Computed values

| compound | space group | system | theory | ΔE relative to the P3m1 ordered structure (30% unlike pairs) [meV/atom] |
|---|---|---|---|---|
| trigonal ordered WS₀.₇₅Se₁.₂₅ | P3m1 | ordered P3m1 structure with 15% unlike-atom pairs | PET-OMAD-S+D3(BJ) (machine-learned potential) | 2.727 |
| trigonal ordered SnS₁.₄Se₀.₆ | P3m1 | ordered P3m1 structure with 10% unlike-atom pairs | r2SCAN+D3(BJ) | -1.226 |